Computed values

Q: What does PET-OMat-S (machine-learned potential) give for AsClH<sub>2</sub>Li<sub>2</sub> [Pmm2] (remark: without LO-TO splitting)?
A: The highest Γ-point phonon frequency is 2139 1/cm.

Q: What does DFT-PBE give for YAlO<sub>3</sub> (yttrium monoaluminate) [Pm-3m] (on the lattice of LaAlO3) (remark: without LO-TO splitting)?
A: The highest Γ-point phonon frequency is 648 1/cm.